(0001)-oriented α-quartz (SiO2) with 9.7 × 10¹⁴ geminal surface hydroxyls per cm², etch step (*O)SiF3 + PF3(g) → *OPF2 + SiF4(g) (PF3 breaking the last Si-O back bond; once the site has reacted with 1 HF), in-plane cell area of 1.44 nm² | transition-state theory on HSE06-D3(BJ)//r²SCAN+rVV10 (remark: r2SCAN+rVV10 missed its lab check on barriers) | log10 of the rate of crossing the barrier in s⁻¹ (from the gas at 1 Torr, per free site, 25 °C): -41.6 | log10 of the rate of crossing the barrier in s⁻¹ (from the gas at 1 Torr, per free site, 250 °C): -24.0 | log10 of the rate of crossing the barrier in s⁻¹ (from the gas at 1 Torr, per free site, 600 °C): -14.5 | log10 of the rate constant of crossing the barrier in s⁻¹ (from the adsorbed state, 25 °C): -33.3 | log10 of the rate constant of crossing the barrier in s⁻¹ (from the adsorbed state, 250 °C): -14.8